Computed values

Within r2SCAN molecular dynamics, a primary knock-on silicon atom in SiGe (F-43m) ([0.34 0.92 -1] knock-on in a 144-atom cell at 0 K, 4-fold coordinated by Ge, launched 49° from the vector to a bonded neighbour, initial line of flight passing 1.0 Å from the Si atom 3.8 Å ahead) (remark: not checked against measurements; from the kinematics of one head-on collision with a free atom) is found to have a minimum H ion energy to give the threshold recoil (for any lasting damage) of 77.7 eV, a minimum He ion energy to give the threshold recoil (for any lasting damage) of 23.8 eV, a minimum B ion energy to give the threshold recoil (for any lasting damage) of 13.0 eV, a minimum F ion energy to give the threshold recoil (for any lasting damage) of 10.8 eV, a minimum Ar ion energy to give the threshold recoil (for any lasting damage) of 10.7 eV and a minimum As ion energy to give the threshold recoil (for any lasting damage) of 13.1 eV.
a van der Waals stack of 3 H-phase MoTe2 sheets in the order AbA, CaC, AbA (bottom-up stacking notation, uppercase anions, clamped-ion calculation in an external out-of-plane field D/ε0 (up is positive)) was studied in LDA (remark: not checked against measurements), where its out-of-plane electronic polarizability per area over ε0 (slope of the potential step against the field) equals 18.98 Å.
Within r2SCAN+rVV10, a free-standing (001) slab of nonpolar orthorhombic (Pbcn) ZrO2 with 6 cation layers (Miller indices referred to a 5.0 × 5.6 × 5.2 Å cell, 2 H2O adsorbed per 28 Å² surface cell on each side) (remark: this method missed its lab check; the Pbcn crystal isn't quite a minimum; it may have no barrier to the lower form; only metastable) is found to have a surface energy (mean of both faces, relative to the crystal and free H2O at 0 K) of -0.21 J/m².
An In atom (neighbours O at 2.12, 2.17, 2.18, 2.22 and 2.58 Å; nearest metal Ga at 3.30 Å; 1.95 Å from the defect) with the most spin in its sphere at an O vacancy (charge +1; the missing O was bonded to 2 In and 1 Ga; nearest metals In at 1.9 Å, In at 2.0 Å, Ga at 2.3 Å, Ga at 3.6 Å and Ga at 3.6 Å) in non-crystalline In-Ga oxide of metal composition In:Ga = 1:1 was studied in LAK on r2SCAN geometries (remark: not checked against measurements; a learned potential made the glass; the isotropic part lacks core polarization; this form is never the stable one in HSE06), where its isotropic ¹¹⁵In hyperfine coupling equals 3440 MHz, its principal ¹¹⁵In hyperfine value (smallest in size) equals 3368 MHz, its principal ¹¹⁵In hyperfine value (middle in size) equals 3372 MHz and its principal ¹¹⁵In hyperfine value (largest in size) equals 3581 MHz.